Simulation summary

PET-OMat-S (machine-learned potential) gives tetragonal SrSi2 (+1.5% biaxial strain in the (110) plane) an energy relative to the unstrained cell of 3.805 meV/atom and a mean in-plane stress, positive in tension of 1.784 GPa.